Zr4AlC3 (P63/mmc), neutral Zr interstitial, 48-atom cell, from the pure elements; SevenNet-0 (machine-learned potential); ΔE_f 0.5 eV
Ca-Cu-Ga compound CaCu₂Ga₃ (P6/mmm), neutral Cu monovacancy, 36-atom simulation cell, with respect to the elemental phases; r2SCAN meta-GGA; ΔE_f 0.5 eV